First-principles data

crystal; symmetry; functional; result
orthorhombic NiW2Ti; #51; r2SCAN; "largest local moment 0.33 Bohr magnetons; volume magnetization μ0M 0.00 T; unsigned degree of spin polarisation at EF 0.00 %"
tetragonal Ni2MgCuO4; #140; r²SCAN+U; density ρ 6.04 g/cm^3